Computed values

SCC-DFTB (tight binding) gives Si (C2/m) (+4.5% biaxial strain in the (001) plane, other dimensions held) an E_strain of 50.92 meV per atom and a mean in-plane normal stress in the tension-positive convention of 7.853 GPa.
r2SCAN predicts that In2Ga2PAs3 (R3m) (+2% biaxial strain in the (10-10) plane) has an E_strain of 8.037 meV per atom and a mean in-plane normal stress in the tension-positive convention of 2.511 GPa.
Tersoff (force field) predicts that 4H-SiC (P63mc) (+0.5% biaxial strain in the (10-10) plane) has an E_strain of 0.898 meV per atom and a mean in-plane normal stress in the tension-positive convention of 2.827 GPa.
PBEsol predicts that CsRbCd₂P₂ (P4mm) (-0.8% biaxial strain in the (001) plane) has an E_strain of 0.759 meV per atom and a mean in-plane normal stress in the tension-positive convention of -0.543 GPa.
PET-OMat-S (machine-learned potential) gives MgZn₂S₃ (P3m1) (+1% biaxial strain in the (0001) plane, other dimensions held) an E_strain of 1.965 meV per atom and a mean in-plane normal stress in the tension-positive convention of 1.451 GPa.
r2SCAN+SOC gives Rb₂LiIrBr₆ (P3̄m1) (+2.4% biaxial strain in the (11-20) plane, other dimensions held) an E_strain of 2.952 meV per atom and a mean in-plane normal stress in the tension-positive convention of 0.596 GPa.
SevenNet-0 (machine-learned potential) predicts that MgRuO₄ (Pnc2) (-0.8% biaxial strain in the (001) plane) has an E_strain of 0.768 meV per atom and a mean in-plane normal stress in the tension-positive convention of -1.394 GPa.
BEEF-vdW gives MgNbVO2F8 (Cm) (+2.4% uniaxial strain along [100]) an E_strain of 0.991 meV per atom and an axial stress under uniaxial loading (tensile positive) of 1.082 GPa.